At the DFT-PBEsol level, the Cl-doped Σ5 (001) twist grain boundary of bcc Mo (1.01 solute atoms per nm²) (remark: the same calculation in r2SCAN missed its lab check) shows a segregation energy at the most favorable segregation site, referenced to the lowest-energy bulk Mo site (negative means segregation is favorable) of -1.89 eV.